Relaxed structures from a DFT study of Li on Ga's site next to Zr on Ga's site in Ga2O3 (C2/m); on the Ga site with 4 O at a mean 1.84 Å and the Ga site with 6 O at a mean 2.00 Å

They can include metastable forms, forms that only their symmetry keeps from distorting, and reference structures, such as a clean host or a free molecule. Many lattices were held, and may come from another functional. Learned potentials proposed many of the starting structures, and made any amorphous part.

A supercell with the defect (66 Ga, 1 Li, 102 O and 1 Zr atoms, net moment 1 μB), relaxed in HSE06:
170
Lattice="-3.3507 -4.5598 -11.2842 -1.3888 -12.1593 5.641 -10.8679 6.0797 -5.6454" pbc="T T T"
Ga -13.516 1.516 -15.265
O -13.064 -4.561 -13.483
O -13.075 -1.51 -13.494
O -13.067 1.523 -13.491
Ga -10.173 -0.003 -12.951
Ga -10.179 -3.033 -12.947
O -9.197 -4.557 -12.644
O -9.187 -1.518 -12.65
Ga -13.412 -6.101 -12.357
Ga -13.406 -3.028 -12.342
Ga -13.416 0.011 -12.334
O -11.518 -6.101 -11.68
O -11.515 0.009 -11.652
O -5.39 -4.566 -11.642
O -11.521 -3.008 -11.648
O -13.575 -7.617 -10.94
O -7.425 -6.1 -10.928
O -13.626 -4.557 -10.917
O -7.419 -3.029 -10.936
O -13.569 -1.512 -10.919
Ga -11.676 -10.67 -10.248
Ga -11.689 -7.665 -10.24
Ga -5.541 -6.084 -10.246
Ga -5.54 -3.043 -10.241
Ga -11.672 -1.458 -10.249
Ga -11.686 1.555 -10.242
Zr -11.676 -4.619 -10.021
O -9.768 -7.608 -9.859
O -3.635 -6.081 -9.92
O -9.635 -4.562 -9.907
O -9.757 -1.527 -9.901
O -9.767 1.525 -9.925
Ga -8.773 -9.136 -9.621
Ga -8.706 -6.125 -9.593
Ga -8.693 -3.003 -9.597
Ga -8.784 0.008 -9.62
O -12.032 -12.171 -9.081
O -12.015 -9.161 -9.075
O -5.89 -7.605 -9.085
O -12.036 -6.234 -9.053
O -5.909 -4.568 -9.088
O -5.898 -1.523 -9.082
O -12.011 0.039 -9.081
O -11.99 3.078 -9.097
O -12.043 -2.916 -8.993
O -8.312 0.017 -7.852
O -8.329 -12.156 -7.849
O -8.34 -9.114 -7.839
O -8.282 -6.111 -7.827
O -8.249 -3.011 -7.837
Ga -5.434 -10.643 -7.305
Ga -11.627 -9.143 -7.303
Ga -5.42 -7.6 -7.313
Ga -5.476 -4.563 -7.307
Ga -5.429 -1.51 -7.307
Ga -11.562 0.012 -7.304
Ga -11.561 3.049 -7.318
Li -11.631 -6.035 -7.195
Ga -11.511 -3.034 -7.198
O -10.541 -4.533 -7.132
O -4.449 -12.166 -7.023
O -10.587 -10.635 -7.016
O -4.443 -9.123 -7.019
O -4.458 -6.069 -7.02
O -4.479 -3.052 -7.019
O -10.551 -1.482 -6.993
O -10.573 1.533 -7.02
O -10.566 4.561 -7.029
O -10.574 -7.63 -6.889
Ga -8.659 -13.68 -6.698
Ga -8.67 -10.642 -6.686
Ga -8.586 -7.6 -6.654
Ga -8.725 -4.555 -6.712
Ga -2.578 -3.037 -6.682
Ga -8.647 -1.504 -6.685
Ga -8.665 1.528 -6.694
O -6.775 -13.679 -6.013
O -6.773 -10.644 -6.008
O -12.935 -9.129 -6.014
O -6.743 -7.61 -5.997
O -6.8 -4.562 -6
O -6.767 -1.499 -6.001
O -6.775 1.531 -6.009
O -12.993 -6.076 -5.916
O -8.834 -12.155 -5.28
O -8.807 -9.13 -5.274
O -8.814 -6.089 -5.284
O -2.712 -4.564 -5.275
O -8.832 -3.023 -5.279
O -2.752 -1.567 -5.277
O -8.824 0.015 -5.276
O -8.828 3.042 -5.288
Ga -6.951 -12.167 -4.601
Ga -6.938 -9.121 -4.582
Ga -13.111 -7.546 -4.636
Ga -6.941 -6.065 -4.59
Ga -6.957 -3.043 -4.606
Ga -6.943 0.002 -4.596
Ga -6.945 3.032 -4.598
O -11.118 -7.607 -4.461
O -5.028 -15.209 -4.274
O -5.044 -12.18 -4.282
O -5.041 -9.101 -4.275
O -5.034 -6.075 -4.268
O -11.16 -4.555 -4.29
O -5.055 -3.047 -4.256
O -11.16 -1.518 -4.262
O -5.041 0.006 -4.259
O -11.152 1.517 -4.27
Ga -4.037 -13.688 -3.983
Ga -4.117 -10.643 -3.977
Ga -10.164 -9.122 -3.996
Ga -4.041 -7.59 -3.974
Ga -10.177 -6.071 -4.023
Ga -4.05 -4.555 -3.979
Ga -10.174 -3.042 -3.988
Ga -4.068 -1.524 -3.98
Ga -10.165 -0.003 -3.98
Ga -10.166 3.038 -3.989
O -7.265 -10.645 -3.433
O -7.286 -7.593 -3.438
O -7.297 -4.556 -3.429
O -7.288 -1.519 -3.442
O -7.292 1.521 -3.433
O -3.614 -13.697 -2.209
O -3.577 -10.626 -2.23
O -9.724 -9.107 -2.224
O -3.599 -7.591 -2.201
O -9.741 -6.09 -2.238
O -3.585 -4.557 -2.206
O -9.712 -3.054 -2.218
O -3.605 -1.522 -2.206
O -3.595 1.519 -2.209
Ga -6.811 -10.644 -1.653
Ga -6.821 -7.595 -1.668
Ga -6.824 -4.557 -1.664
Ga -6.818 -1.523 -1.679
O -5.816 -12.157 -1.375
O -5.838 -9.113 -1.38
O -5.84 -6.074 -1.37
O -11.967 -4.559 -1.365
O -5.842 -3.041 -1.349
Ga -3.875 -12.157 -1.059
Ga -10.053 -7.597 -1.056
Ga -10.063 -4.571 -1.064
Ga -3.926 0 -1.056
Ga -3.925 -9.118 -1.044
Ga -3.926 -6.078 -1.043
Ga -3.922 -3.042 -1.049
O -8.167 -7.597 -0.373
O -2.035 -6.072 -0.363
O -8.168 -4.574 -0.364
O -2.028 -3.043 -0.371
O -2.045 -9.097 -0.343
O -4.127 -10.591 0.355
O -4.094 -7.584 0.366
O -10.217 -6.085 0.354
O -4.089 -4.559 0.366
Ga -2.219 -10.676 1.024
Ga -2.194 -4.567 1.04
Ga -2.209 -7.612 1.056
O -6.433 -9.113 1.379
O -6.418 -6.087 1.373
Ga -5.438 -10.633 1.656
Ga -5.428 -7.605 1.66
O -2.557 -12.163 2.249
O -2.548 -9.135 2.202
O -2.546 -6.081 2.206
Ga -2.083 -12.158 3.998
Ga -2.09 -9.126 3.969
